DFT results

rev-vdW-DF2//r²SCAN+rVV10 predicts that the reaction O-H* + Hf(NMe2)4 → O-Hf(NMe2)3* + HNMe2 (Hf(NMe2)4 = tetrakis(dimethylamido)hafnium) at a full inhibitor layer of butyltrihydroxysilane (bound by Si(nBu)(OH)3 + H* → SiC4H11O2* + H2O; 2.8 per nm²) on amorphous SiO2 with 4.1 OH/nm² (lateral cell area: 1.45 nm²) (remark: not checked against measurements; one patch of a glass that a learned potential made; the separated products may be too high; the slab has a lower form) has a reaction energy (from the separated reactants to the separated products) of -0.71 eV. r²SCAN+rVV10//rev-vdW-DF2 predicts that the reaction Mo(CO)2* → Mo(CO)* + CO* on Mo(321) precovered with 10.8 N per nm² (1.11 nm² cell) (remark: this method puts whole depositions too far uphill; the surface itself rearranges; the layer rearranges into a higher form than its reference, and a lower one may exist; the layer rearranges into a lower form than its reference; the layer has a lower arrangement that the search missed; the search may have missed a lower arrangement of the layer) has a reaction energy (each species adsorbed separately) of -0.39 eV. r²SCAN+rVV10 gives the etch step (*Ge)GeCl3 + *Ge-Cl → *Ge-*Ge + GeCl4(g), where the two that stay were already bonded before the step (GeCl4 leaving, with a neighbour's Cl; once the site has reacted with 2 Cl2) on Ge(100)-(2×1):Cl with one Cl on each dimer atom (lateral cell area of 1.28 nm²) (remark: this method missed its lab check on desorption; includes the strain of a crowded layer) a reaction energy (to the separated products) of -0.31 eV. optB88-vdW//rev-vdW-DF2 predicts that CF3CHO* dissociation to CF3CO* + H* at the (111) surface of iridium (remark: not checked against measurements) has a reaction energy (each species adsorbed separately) of -0.51 eV. RPBE//rev-vdW-DF2 predicts that BF2* dissociation to BF* + F* at the (110) surface of tungsten (remark: not checked against measurements) has a reaction energy (each species adsorbed separately) of -0.53 eV. rev-vdW-DF2 predicts that the reaction H2* → 2 H* on Al/Sc-terminated Al3Sc(111) precovered with 10.3 H per nm² (simulation cell of 1.16 nm² in the surface plane) (remark: not checked against measurements) has a reaction energy (each species adsorbed separately) of -0.07 eV. RPBE//rev-vdW-DF2 gives the surface reaction RhF6(ads) + AlI2(ads) → RhF5(ads) + AlFI2(ads) on Al/Rh-terminated RhAl(110) (remark: this method puts whole depositions too far uphill; a pose with a barely broken bond is lower; a bond is so stretched that an adsorbate may be little more than its pieces) a reaction energy (each species adsorbed separately) of -4.21 eV. r²SCAN on r²SCAN+rVV10 geometries gives the reaction Si-C + HF → Si-F + H-C of one molecule with one Si-C bond in hydrogen-free a-SiOC containing 9 at.% carbon (Si42C10O64 cell) (single typical site, bond length 1.89 Å, target Si coordination: 2 O and 2 C, leaving C coordination: 4 Si, angles to the bond at C: 82°, 112°, 120°) (remark: the same calculation in r2SCAN+rVV10 missed its lab check on reaction energies; the glass is a bond-switching model) a reaction energy (from the free gas and the empty glass, negative if favourable) of -0.25 eV. optB88-vdW//rev-vdW-DF2 gives CH3CHCH2* dissociation to CH3CHCH* + H* at the (111) surface of rhodium (remark: not checked against measurements) a reaction energy (each species adsorbed separately) of 0.01 eV. rev-vdW-DF2 gives CHCHCHCHC(ads) → CHCHCH(ads) + CHC(ads) on mixed-terminated (Al/Ir) IrAl(110) (remark: not checked against measurements) a reaction energy (each species adsorbed separately) of -0.07 eV. rev-vdW-DF2 predicts that SiH3N(CH3)2* → N(CH3)2* + SiH3* on Si-terminated tetragonal WSi2(112) (remark: not checked against measurements) has a reaction energy (each species adsorbed separately) of -0.57 eV. rev-vdW-DF2//r²SCAN+rVV10 predicts that the reaction AsH3 → AsH2* + H* (opening one of the surface's Si-Si bonds) on Si(100)-(2×1):H with one H per dimer atom (lateral cell area: 1.18 nm²) (remark: not checked against measurements) has a reaction energy (from the separated reactants to the adsorbed products) of -0.43 eV. rev-vdW-DF2 predicts that the reaction Al(N(CH3)2)(acac)* → Al(acac)* + N(CH3)2* on Al-terminated θ-CuAl2(001) (acac: acetylacetonate) (remark: this method puts whole depositions too far uphill; the surface itself rearranges) has a reaction energy (each species adsorbed separately) of 0.68 eV. rev-vdW-DF2 predicts that the reaction NH2N* → NHN* + H* on Hf/N-terminated HfN(100) (remark: not checked against measurements; the program warned about an electronic state) has a reaction energy (each species adsorbed separately) of -0.54 eV. RPBE//r²SCAN+rVV10 gives the reaction Si2H6(g) → Si2H5* + H* (dissociative adsorption; Si2H5 goes to the Ge atom and H to the Si atom) at neighbouring atoms of two dimers in one row (bare Si and bare Ge) on clean Si(001)-2x1 (2.36 nm² slab cell) (remark: not checked against measurements; a state with two lone dangling bonds may have a lower, spin-polarized form) a reaction energy (from the separated reactants to the product) of -0.92 eV. optB88-vdW//r²SCAN+rVV10 predicts that the reaction Ru(tmm)(CO)3 → Ru(tmm)(CO)2* + CO* (with further changes of bonds; Ru(tmm)(CO)3 = tricarbonyl(trimethylenemethane)ruthenium) on clean NiSi(010) (Pnma setting, b the shortest axis) (lateral cell area: 1.13 nm²) (remark: not checked against measurements; other bonds change too; the slab has a lower form) has a reaction energy (from the separated reactants to the adsorbed products) of -1.77 eV.